Calculated properties

Formula; Symmetry; Method; Density of states at the Fermi level [per eV per atom]
TmAlGe; Cmcm; DFT-r2SCAN; 0.25
Sc6MgAl; P4/mmm; DFT-r2SCAN; 1.00
Pd2IrTe6; P-31m; r²SCAN+rVV10; 0.31
Hf4PdGa3; Pmm2; DFT-r2SCAN; 0.58
PdSi2; Cmce; DFT-r2SCAN; 0.33
CoNi3Pt; P21/m; DFT-r2SCAN; 1.20
Fe7Ir; Im-3m; DFT-r2SCAN; 0.72
Hf5Fe3; P4/mmm; DFT-r2SCAN; 0.64